DFT results

Within r2SCAN+rVV10, a cubic Co (100)/cubic FeS2 (100) junction (remark: this method failed a lab check: work of separation) is found to have a work of separation of 2.32 J/m². a cubic GaP (100)/tetragonal SrMoO4 (001) junction was studied in r2SCAN+rVV10, where its work of separation equals 0.87 J/m², its shortest distance across equals 2.07 Å and its interface dipole equals 1.31 eV. Within r2SCAN+rVV10, a cubic Co (100)/cubic SrTiO3 (100) junction (remark: this method failed a lab check: work of separation) is found to have a work of separation of 1.92 J/m². Ccce AuSn4(010) on P42/mnm ZnF2(110) was studied in r2SCAN+rVV10 (remark: this method failed a lab check: work of separation), where its work of separation equals 0.49 J/m². Within r2SCAN+rVV10, a cubic NbO (100)/hexagonal Ti3SiC2 (10-12) junction is found to have a work of separation of 3.65 J/m², a shortest distance across of 2.04 Å and a contact potential of -1.20 eV. a cubic NiAl (110)/rhombohedral CuGaO2 (01-12) junction was studied in r2SCAN+rVV10 (remark: this method failed a lab check: work of separation), where its work of separation equals 1.44 J/m². Within r2SCAN+rVV10, the Pd-terminated delafossite-type PdCoO2 (0001)–Li (110) interface (remark: this method failed its lab check) is found to have a work of separation of 3.07 J/m², a work of adhesion (at most twice the metal's surface energy) of 1.10 J/m² and a contact angle of 0 degrees. Within r2SCAN+rVV10, F-43m NiMnSb(100) on P21/c Ag2SiS3(001) (remark: this method failed a lab check: work of separation) is found to have a work of separation of 1.62 J/m². a cubic SrPd2 (100)/orthorhombic InVO4 (011) junction was studied in r2SCAN+rVV10 (remark: this method failed a lab check: work of separation), where its work of separation equals 2.63 J/m². a cubic PtAl (100)/tetragonal Si3Ge (110) [diamond structure (100)] junction was studied in r2SCAN+rVV10 (remark: this method failed a lab check: work of separation), where its work of separation equals 2.06 J/m². Within r2SCAN+rVV10, a tetragonal Hf2Ge (211)/cubic MgO (100) junction (remark: this method failed a lab check: work of separation) is found to have a work of separation of 1.06 J/m². Within r2SCAN+rVV10, a SnSe (010) [Cmcm]/rhombohedral B6O (10-11) junction is found to have a work of separation of 1.85 J/m², a shortest distance across of 2.03 Å and an interface dipole of -1.58 eV. the anti-rutile-type Ti2N (110)–Mg (0001) interface was studied in r2SCAN+rVV10, where its work of separation equals 2.20 J/m², its work of adhesion (at most twice the metal's surface energy) equals 1.33 J/m², its contact angle equals 0 degrees and its spacing equals 1.83 Å. I4/mmm TaNi2(001) on P63/mmc AuSn(10-11) was studied in r2SCAN+rVV10, where its work of separation equals 3.47 J/m², its shortest distance across equals 2.64 Å and its contact potential equals 0.81 eV. Within r2SCAN+rVV10, a cubic K2Se (111)/rhombohedral RhF3 (01-12) junction is found to have a work of separation of 1.09 J/m², a shortest distance across of 2.45 Å and an interface dipole of -4.83 eV. a tetragonal Mn2Au (110)/orthorhombic CaAg (010) junction was studied in r2SCAN+rVV10, where its work of separation equals 1.80 J/m², its shortest distance across equals 2.86 Å and its contact potential equals 2.03 eV. Within r2SCAN+rVV10, the Ti-terminated aluminium diboride-type TiB2 (0001)–Ir (111) interface is found to have a work of separation of 6.49 J/m², a work of adhesion (at most twice the metal's surface energy) of 5.81 J/m², a contact angle of 0 degrees and a spacing of 2.23 Å. a cubic Ti3InN (111)/trigonal Sb2Te (0001) junction was studied in r2SCAN+rVV10, where its work of separation equals 2.10 J/m², its shortest distance across equals 2.59 Å and its contact potential equals 0.14 eV. Within r2SCAN+rVV10, I4/mmm TiAl3(101) on P42/nmc Nb4O5(100) is found to have a work of separation of 3.64 J/m², a shortest distance across of 1.84 Å and a contact potential of 0.14 eV. a cubic HfMo2 (110)/rhombohedral BiAlO3 (11-20) junction was studied in r2SCAN+rVV10 (remark: this method failed a lab check: work of separation), where its work of separation equals 4.22 J/m². Within r2SCAN+rVV10, a hexagonal BN (0001)/cubic AlSb (110) junction is found to have a work of separation of 0.22 J/m², a shortest distance across of 3.59 Å and an interface dipole of -0.23 eV. a hexagonal Zr5Ge3 (10-10)/cubic SrTiO3 (110) junction was studied in r2SCAN+rVV10 (remark: this method failed a lab check: work of separation), where its work of separation equals 2.67 J/m². an orthorhombic RuAl2 (001)/orthorhombic GeSe (100) junction was studied in r2SCAN+rVV10, where its work of separation equals 1.19 J/m², its shortest distance across equals 2.40 Å and its interface dipole equals 0.48 eV. Within r2SCAN+rVV10, In(101) on TaSi2(10−11) (C40 structure) is found to have a work of separation of 1.71 J/m², a work of adhesion (at most twice the metal's surface energy) of 1.03 J/m², a contact angle of 0 degrees and a spacing of 1.73 Å.